When Li2In2BiSb (P4/nmm) is calculated with r2SCAN+rVV10, the formation energy is -0.24 eV/atom.
When trigonal Na₂LiTaNb₂O₆ (P3m1) (temperature: 300) is calculated with Boltzmann equation in r2SCAN, the orientation-averaged phonon thermal conductivity at 300 K from r²SCAN Boltzmann transport calculations is 22.60 W m-1 K-1, the minimum over directions of the r2SCAN lattice thermal conductivity (LTC) at 300 K is 3.04 W m-1 K-1, the r2SCAN anisotropy ratio (max/min) of the lattice thermal conductivity κ_L at 300 K is 10.7, the mean fractional phonon linewidth ⟨Γ/ω⟩ at T = 300 K from r²SCAN is 1.3 % and the Wigner coherence term as a fraction of the total lattice thermal conductivity at 300 K (r2SCAN, Boltzmann transport) is 1.16 %.